Calculated properties

| Crystal | Symmetry | Case | Method | Remark | Initial-state shift in Al 2p core-electron binding energy (ΔCEBE) from its perfect-crystal value, for a single atom 3.2 Å from the defect center [eV] | Initial-state shift in Al 2p core-electron binding energy (ΔCEBE) from its perfect-crystal value, for a single atom 4.8 Å from the defect center [eV] |
|---|---|---|---|---|---|---|
| alpha-aluminum(III) oxide | R3̄c | point defect Niᵢ, charge state 0 | r2SCAN | such values missed their lab check, which had only other elements | 0.00 | 0.14 |